Calculated properties

Hf2Zr5C3N4 (Cm), neutral zirconium-site vacancy (V_Zr) (site 2 of 5), 42-atom cell by r2SCAN+SOC -> electronic density of states near the Fermi level (within about 0.4 eV) 0.221 states/eV per atom